Simulation summary

| formula | system | method | remark | log₁₀ of the net reaction rate per surface site (s⁻¹) at 150 °C, side reactions ignored | log₁₀ of the net reaction rate per surface site (s⁻¹) at 250 °C, side reactions ignored | log₁₀ of the net reaction rate per surface site (s⁻¹) at 350 °C, side reactions ignored | log₁₀ of the net reaction rate per surface site (s⁻¹) at 450 °C, side reactions ignored |
|---|---|---|---|---|---|---|---|
| methylated a-SiO<sub>2</sub> representing SiOCH, with surface densities of 2.8 nm⁻² for Si-CH<sub>3</sub> and 1.4 nm⁻² for OH | reaction OH* + OctSH → C8H17S* + H2O (OctSH = 1-octanethiol), 2.90 nm² slab cell, gas phase at 10 Pa | transition-state theory on HSE06-D3(BJ)//r2SCAN+rVV10 | r2SCAN+rVV10 missed its lab check on sticking probabilities; one patch of a glass that a learned potential made; the slab may have a lower form | -10.9 | -9.5 | -8.5 | -7.8 |